Simulation summary

gas-phase oxidative addition Cu(hfac) + SiH4 → CuH(SiH3)(hfac), hfac: hexafluoroacetylacetonate by ωB97X-D3(BJ) → Hirshfeld charge on the Cu in the first reactant 0.47 e, Si-H distance (reacting bond in the second reactant) 1.48 Å, Si-H Mayer bond order (reacting bond in the second reactant) 0.96, Hirshfeld charge on the Si in the second reactant 0.29 e
bimolecular oxidative-addition reaction between CuCl(g) and SiH$_4$(g) producing CuH(SiH$_3$)Cl(g) by ωB97X-D3(BJ) → Hirshfeld charge on the Cu in the first reactant 0.42 e, Si-H distance (reacting bond in the second reactant) 1.48 Å, Si-H Mayer bond order (reacting bond in the second reactant) 0.96, Hirshfeld charge on the Si in the second reactant 0.29 e